{"formula": "gaseous Al(CH3)3", "xc": "r2SCAN+rVV10", "energy change on forming the dimer from two monomers, per dimer [eV]": -1.12}
{"formula": "gaseous In(CH3)3", "xc": "r2SCAN+rVV10", "energy change on forming the dimer from two monomers, per dimer [eV]": -0.51}
{"formula": "gaseous GaI3", "xc": "HSE06-D3(BJ)//r2SCAN+rVV10", "remark": "only r2SCAN+rVV10 has a lab check's verdict", "energy change on forming the dimer from two monomers, per dimer [eV]": -0.96}